Computed values

Calculations on cubic Ca2Sn (Fm-3m) with r2SCAN yield a ν of the strongest IR band of 148 1/cm, an intensity of the strongest IR band of 710 km/mol, a total IR intensity of 710 km/mol and a highest infrared-active longitudinal optical mode frequency of 182 1/cm.